When Mo8SnMg23N32 (Cm, no. 8) is calculated with r2SCANh, the net magnetic moment μ is 0.0 μB per atom.

We ran r2SCAN+rVV10 on La2SnSb2Te2Se (P4/nmm) and found that its computed E_gap is 0.0 eV.

When Co2MoHfSi2 (P21/m, no. 11) is calculated with r2SCAN+rVV10 (remark: the magnetic order is undecided), the net magnetic moment μ is 0.0 μB per atom.

When V4B11 (Cmmm, no. 65) (without spin polarization) is calculated with DFT (r2SCAN), the formation energy from the elements is -0.5 eV per atom.

We ran DFT (r2SCAN) on Mo4ThGe2 (Pnnm, no. 58) and found that its computed E_gap is 0.0 eV.

When La4C9 (R3c, no. 161) is calculated with DFT (r2SCAN), the mean atomic volume is 16 A^3/atom.

When GaNb2Ge2Si (Pmma, no. 51) is calculated with DFT (r2SCAN), the modulus of rigidity is 54 GPa and the Young's modulus of elasticity is 144 GPa.

When Bi2SF4 (P-3m1) is calculated with r2SCAN+rVV10, the bulk modulus B is 36 GPa.

We ran DFT (PBEsol) on AlGaNi2 (P4/mmm, no. 123) and found that its bulk modulus B is 177 GPa.

When the W2NbB (1 5 0) surface (Cmcm, no. 63) is calculated with DFT (PBEsol), the surface formation energy is 3.8 J m-2.

We ran r2SCAN+D4 on tellurium (R-3m, no. 166) and found that its net magnetic moment μ is 0.0 μB per atom.

We ran DFT (r2SCAN) on Hf2Sc3Si3 (P63/mcm, no. 193) and found that its density ρ is 6.24 g cm⁻³, its energy above the convex hull of competing phases is 53 meV atom⁻¹, its cohesive energy (E_coh) is 5.63 eV per atom and its N(EF) is 0.77 per eV per atom.

When CeSrBaO4 (Pnma, no. 62) is calculated with DFT (r2SCAN), the bulk modulus B is 90 GPa.

When SnSbTeSeI (P321, no. 150) is calculated with hybrid DFT (HSE06), the computed direct band gap is 0.89 eV.

When ScReIr6 (Fm-3m) is calculated with DFT (r2SCAN), the mean atomic volume is 15 A^3/atom.

When a silver interstitial in VCd28Li3Se32 (P-43m, no. 215) is calculated with r2SCAN+rVV10, the binding energy of an extra silver atom to the host lattice is 0.06 eV, the relaxation volume Ω_rel of an interstitial silver atom is 9.5 Å³ and the change in total magnetic moment of the cell on adding one Ag atom is 1 μ_B.